Computed values

With transition-state theory on r2SCAN+rVV10, we obtain for the reaction Ru(EtCp)2 → C14H17Ru* + H* (by C-H scission; Ru(EtCp)2 = bis(ethylcyclopentadienyl)ruthenium) at a full inhibitor layer of butanal (bound by butanal → C4H7O* + ½ H2; 4.0 per nm²), less one molecule per cell, on bare W(110) (1.48 nm² cell, gas at 10 Pa) (remark: not checked against measurements; with estimated vibrations) a kB T² d ln k/dT for the reaction from the adsorbed state at 250 °C of 0.30 eV, a log₁₀ of the Arrhenius prefactor for the surface reaction starting from the adsorbed state, in s⁻¹, at 250 °C of 12.6, a log10 of the forward rate constant from the adsorbed state (s⁻¹) at 250 °C of 9.7, a log10 of the rate constant of the reverse reaction in s⁻¹ at 250 °C of 5.2 and a base-10 logarithm of the reactive sticking coefficient, 250 °C of -0.4.

Calculations on Sn(Ge) in ordered Ge0.25Si0.75 (P-4m2) (ordered alloy, elemental reference states for all atomic chemical potentials) with HSE06 (remark: not checked against measurements) yield a formation energy with the Fermi level at midgap of 0.57 eV, a favored charge state for the Fermi level at the gap center of 0.00 e and an energy of formation for net charge 0 with the electron chemical potential at the VBM of 0.57 eV.

Calculations on Al (Fm-3m) (compressed along the [111] axis, cell otherwise free to relax) with r2SCAN yield a length of the most stretched Al–Al bond at 0% compressive strain of 2.820 Å, a length of the most stretched Al–Al bond at 0.8% compressive strain of 2.827 Å, a length of the most stretched Al–Al bond at 2% compressive strain of 2.837 Å, a length of the most stretched Al–Al bond at 4% compressive strain of 2.857 Å, a length of the most stretched Al–Al bond at 6% compressive strain of 2.881 Å and a length of the most stretched Al–Al bond at 8% compressive strain of 2.906 Å.

Calculations on the reaction [C5H9O2]* + HfCl4 → Cl* + [C5H9O2]HfCl3 at a full inhibitor layer of pivalic acid (bound by tBuCOOH + OH* → C5H9O2* + H2O; 2.8 per nm²), less one molecule per cell, on amorphous SiO2 surface bearing 4.1 OH groups per nm² (1.45 nm² slab cell, gas phase at 10 Pa) with transition-state theory on r2SCAN+rVV10 (remark: not checked against measurements; one patch of a glass that a learned potential made; the slab has a lower form; with estimated vibrations) yield a base-10 logarithm of the per-site net rate in s⁻¹ at 150 °C, assuming no competing reactions of -5.3, a base-10 logarithm of the per-site net rate in s⁻¹ at 250 °C, assuming no competing reactions of -3.6 and a base-10 logarithm of the per-site net rate in s⁻¹ at 350 °C, assuming no competing reactions of -3.1.